Simulation summary

Q: What does DFT-HSE06 give for the Ga(Ni) defect in Ti2Ni in Fd-3m, cubic (on 1 of 8 sublattice sites)?
A: The density of states within about 0.4 eV of the Fermi level is 0.555 states/eV per atom.

Q: What does DFT-PBEsol give for a (010) slab of CoNiTe4 in C2/m, monoclinic (7.7 Å thick film)?
A: The surface energy is 0.82 J/m2.

Q: What does DFT-PBEsol give for a (110) slab of MgTaPt2 in P4/mmm, tetragonal (6.1 Å thick film) (remark: doubtful)?
A: The density of states within about 0.2 eV of the Fermi level is 0.581 states/eV per atom.

Task: estimate the DFT (LDA) result for a (010) slab of InSb2Se in P-1, triclinic (7.0 Å thick film) (remark: doubtful: it includes the strain energy of another functional's geometry).
Answer: surface energy 0.11 J/m2

Task: estimate the DFT-HSE06 result for LiCaAs in P4/nmm, tetragonal.
Answer: computed smallest direct gap 1.793 eV and hole mass (harmonic mean over directions) 0.330 m_e

Q: What does DD-r2SCANH give for the neutral I(Hf) defect in Cs2HfBrI5 in I4mm, tetragonal (36 atoms/cell)?
A: The computed gap between filled and empty levels is 1.967 eV, the net spin moment of the cell is 1 μB and the largest spin moment on one atom is 0.334 μB.

Task: estimate the DFT-r2SCAN result for the Ta(Y) defect (15-fold site) in Mn5Si3-type Y5Si3 (on 1 of 20 sublattice sites).
Answer: lattice constant a 8.413 Å, lattice constant c 6.305 Å, mean distance from the doped site to its 15 nearest neighbours 3.385 Å and change in volume per atom -2.582 %

Q: What does r2SCAN+D3(BJ) give for the Ta(Hf) defect (site 1 of 3) in Hf3Ti2Se9Te in P3m1, trigonal (on 1 of 9 sublattice sites)?
A: The density of states within about 0.4 eV of the Fermi level is 0.272 states/eV per atom.

Q: What does DFT-HSE06 give for Pt3Ag5 in Cmmm, orthorhombic?
A: The bulk modulus is 138 GPa.

Task: estimate the DFT-PBEsol result for Mg4Rh2Ag3 in P-3m1, trigonal.
Answer: density of states within about 0.4 eV of the Fermi level 0.310 states/eV per atom

Q: What does HSE12 give for a (100) slab of LaCoNiP2 in I-4m2, tetragonal (5.7 Å thick film) (remark: doubtful)?
A: The work function is 3.37 eV.

Task: estimate the DFT-HSE06 result for ZrTiO4 in P-421m (remark: doubtful: it includes the strain energy of another functional's geometry).
Answer: energy of formation -3.40 eV/atom
In the lab, ZrTiO4 (Pbcn) shows a formation enthalpy of -2024.1 kJ/mol (298 K).

Task: estimate the DFT-r2SCAN result for Li substituting for Ga in Ti6Ga2As in P-62m (16.7% Li).
Answer: lattice constant a 7.058 Å, lattice constant c 3.418 Å, mean distance from the doped site to its 9 nearest neighbours 2.750 Å and change in volume per atom 0.077 %

Q: What does DFT-r2SCAN give for Hf2Rh2Au in P4/mbm, tetragonal?
A: The volume is 17.6 Å³/atom.

Q: What does PET-OMAD-S (machine-learned potential) give for the neutral V(N) defect (site 6 of 6) in Hf6ZrCN6 in R3m, rhombohedral (42 atoms per supercell, pure elements as reference)?
A: The defect formation energy is 3.40 eV.

Task: estimate the TM result for the neutral V(Te) defect in Mg2CdTeO6 in R3, rhombohedral (40 atoms/cell).
Answer: net spin moment of the cell 6 μB and largest spin moment on one atom 0.700 μB